Calculated properties

With r2SCAN+U, we obtain for MnKGeF5 (C2/c) a K 3p orbital occupancy per atom of 6.0, a potassium 3p band centre (filled states only, valence band top at zero) of -11.71 eV, a Mn 3d orbital occupancy per atom of 5.1, a manganese 3d band centre (filled states only, valence band top at zero) of -1.86 eV, a Ge 4s orbital occupancy per atom of 1.7 and a germanium 4s band centre (filled states only, valence band top at zero) of -4.41 eV.
Calculations on CaLa2Rh2 (P4/mbm) with DFT-r2SCAN yield a K_0 of 66 GPa.
With DFT-r2SCAN, we obtain for Sn3Eu (Pm-3m) an interband imaginary permittivity ε″ at 3 eV of 8.9 and an interband imaginary permittivity ε″ at 5 eV of 5.4.
With DFT-r2SCAN, we obtain for CoZr6S2 (Pnnm) a first-neighbor distance r(Zr–Co) of 2.58 angstrom and a first-neighbor distance r(Zr–S) of 2.64 angstrom.
With DFT-r2SCAN, we obtain for Cu6Ca2Sr (P6/mmm) a Cu 3d orbital occupancy per atom of 9.9 and a Cu 3d-band center vs. E_F (occupied states) of -2.99 eV.
Calculations on SnBr4 (P2_1/c) with r2SCAN+rVV10 yield a shear modulus of elasticity of 5.4 GPa, a Young's modulus (Y) of 13.2 GPa, a ν of 0.23, a calculated density of 4.11 g/cm³, a bulk modulus of 8.3 GPa and a universal anisotropic index of 0.09. As measured, SnBr4 (P21/c) has a density of 3.7 g/cm³ (298 K).
Calculations on orthorhombic NiGe (Pnma) with DFT-r2SCAN yield a partial DOS of Ni 3d states at E_F per eV and Ni atom of 0.31, a partial DOS of Ge 4s states at E_F per eV and Ge atom of 0.055 and a partial DOS of Ge 4p states at E_F per eV and Ge atom of 0.19.
Calculations on BiTi4Hf (C2/m) with DFT-r2SCAN yield a net spin moment of 0.0 μB/atom.
Calculations on Bi3O10As2 (P-1) with DFT-r2SCAN yield a Bi 6s orbital occupancy per atom of 1.8, a bismuth 6s band centre (filled states only, valence band top at zero) of -7.82 eV, a Bi 6p orbital occupancy per atom of 1.2, a bismuth 6p band centre (filled states only, valence band top at zero) of -3.58 eV, an As 4s orbital occupancy per atom of 0.5 and an arsenic 4s band centre (filled states only, valence band top at zero) of -8.45 eV.
Calculations on NiCu2S3 (Imm2) with DFT-r2SCAN yield an average partial charge on copper by Bader partitioning of 0.64 e, an average partial charge on nickel by Bader partitioning of 0.70 e and an average partial charge on sulfur by Bader partitioning of -0.66 e.
With DFT-r2SCAN, we obtain for RhNi2MgN (P4/mmm) an interband imaginary permittivity ε″ at 3 eV of 9.8 and an interband imaginary permittivity ε″ at 5 eV of 6.4.
With r2SCAN+rVV10, we obtain for spinel Cr2CuTe4 a partial DOS of Cu 3d states at E_F per eV and Cu atom of 0.19, a partial DOS of Cr 3d states at E_F per eV and Cr atom of 0.19, a partial DOS of Te 5s states at E_F per eV and Te atom of 0.004 and a partial DOS of Te 5p states at E_F per eV and Te atom of 0.41.
Calculations on ZnGd2O4 (C2/m) with DFT-r2SCAN yield a valence-band separation E_v1 − E_v2 within the VBM spin channel of 0.02 eV.
With DFT-HSE06, we obtain for åkermanite-type CoBa2Ge2O7 a calculated minimum direct band gap of 3.78 eV.
With DFT-r2SCAN, we obtain for Ni2Co3Fe2 (C2/m) a Bader volume averaged over Fe sites of 10.7 Å^3, a Bader volume averaged over Co sites of 11.1 Å^3 and a Bader volume averaged over Ni sites of 11.3 Å^3.
With DFT-r2SCAN, we obtain for Sn4Pd4Sc3 (Immm) a real part of the dielectric function at 633 nm of 3.6 and an imaginary part of the relative permittivity at 633 nm of 21.